| crystal | system | functional | remark | Fermi level, counted upwards from the conduction band minimum, at which the ion takes two electrons and parts into a neutral O vacancy and a distant ion (charge +1) [eV] |
|---|---|---|---|---|
| substitutional chlorine impurity (Cl_O) in low-density (4.75 g cm⁻³) amorphous InGaZnO4 | at an O site originally bonded to Ga at 1.83 Å, Zn at 2.00 Å, In at 2.06 Å | hybrid DFT (HSE06) | a learned potential made the glass; not checked against measurements; one site in one model | 0.01 |